DFT results

compound & system & method & density of states within about 0.2 eV of the Fermi level [states/eV per atom] \\
\hline
Mn-Fe compound Mn3Fe & film, in (0001) orientation,, approximately 12 Å in thickness, {0001}-oriented with respect to the parent hexagonal axes & LDA & 1.104 \\